Computed values

According to r²SCAN, InLa<sub>6</sub>Sn (P4/mmm, No. 123) has a principal EFG component V<sub>zz</sub> at the In site of -0.38 ×10²¹ V/m², an In quadrupolar asymmetry parameter η<sub>Q</sub> of 0.00, an absolute value of eQV_zz/h at the indium nucleus of 7.05 MHz, an In NQR frequency ν<sub>NQR</sub> (highest line) of 1.18 MHz, a principal EFG component V<sub>zz</sub> at the Sn site of 0.21 ×10²¹ V/m² and a Sn quadrupolar asymmetry parameter η<sub>Q</sub> of 0.00.
According to r²SCAN, Co<sub>4</sub>Ge<sub>6</sub>La (I-42m, No. 121) has a lightness (L*) of 77, a CIE 1976 a* coordinate of 1, a CIELAB b* of 1 and a CIELAB chroma of 2.